Computed values

the surface reaction RhCl(PF3)2_ads → Rh(PF3)2_ads + Cl_ads on Rh(211) with 4.5 × 10¹⁴ cm⁻² of preadsorbed Si (1.78 nm² cell) was studied in harmonic transition-state theory on optB88-vdW//rev-vdW-DF2 (remark: the same calculation in rev-vdW-DF2 missed its lab check on clean surfaces' barriers; a bond is so stretched that an adsorbate may be little more than its pieces; it may split as it lands; the barrier may be far too high, as the path may not begin at the reactant's lowest pose; the barrier may be far too high, as the top wasn't joined to the reactant; no saddle, as the path falls straight to the products; may be too fast, as any rise to the separated fragments isn't counted), where its decadic logarithm of the forward rate coefficient in s⁻¹ at 200 °C equals 9.5, its decadic logarithm of the forward rate coefficient in s⁻¹ at 300 °C equals 10.0 and its decadic logarithm of the forward rate coefficient in s⁻¹ at 400 °C equals 10.3.
the reaction SiH4* → SiH3* + H* on Si-terminated NbSi2(10-12) precovered with 5.2 I per nm² (1.53 nm² cell) was studied in harmonic transition-state theory on optB88-vdW//rev-vdW-DF2 (remark: the same calculation in rev-vdW-DF2 missed its lab check on clean surfaces' barriers; the layer rearranges into a higher form than its reference, and a lower one may exist; the surface itself rearranges), where its decadic logarithm of the forward rate coefficient in s⁻¹ at 200 °C equals 10.3, its decadic logarithm of the forward rate coefficient in s⁻¹ at 300 °C equals 10.8 and its decadic logarithm of the forward rate coefficient in s⁻¹ at 400 °C equals 11.2.